Computed values

| Compound | Space group | Case | Method | Remark | Result |
|---|---|---|---|---|---|
| ZnInGaSe4 (zinc indium gallium selenide) | I-4 | - | r²SCAN | - | direction-averaged optical dielectric constant 6.811; orientationally averaged refractive index in the long-wavelength limit 2.610 |
| BaZn2O3 (barium zinc oxide) | Immm | - | GGA-PBEsol | - | direction-averaged optical dielectric constant 4.888; orientationally averaged refractive index in the long-wavelength limit 2.211 |
| Ra2LaSbO6 | R-3 | - | SOGGA | - | direction-averaged optical dielectric constant 4.471; orientationally averaged refractive index in the long-wavelength limit 2.115; double refraction (ne − no) -0.004 |
| MgLiVO4 (magnesium lithium vanadium oxide) | Cmcm | - | r²SCAN+D3(BJ)-ATM | - | direction-averaged optical dielectric constant 3.424; orientationally averaged refractive index in the long-wavelength limit 1.850 |
| LaLuNb2O8 (lanthanum lutetium niobium oxide) | Cm | - | r²SCAN+D3(BJ)-ATM | - | direction-averaged optical dielectric constant 4.839; orientationally averaged refractive index in the long-wavelength limit 2.200 |
| thallium astatide | Fm-3m | - | SOGGA | doubtful | direction-averaged optical dielectric constant 8.699; orientationally averaged refractive index in the long-wavelength limit 2.949 |
| magnesium cyanamide | R-3m | +0.75% shear strain between [11-20] and [1-100] | LDA | - | direction-averaged optical dielectric constant 3.363; orientationally averaged refractive index in the long-wavelength limit 1.834 |
| Li3Ba2SrP3 (lithium barium strontium phosphide) | R32 | - | r²SCAN | doubtful | direction-averaged optical dielectric constant 7.544; orientationally averaged refractive index in the long-wavelength limit 2.747 |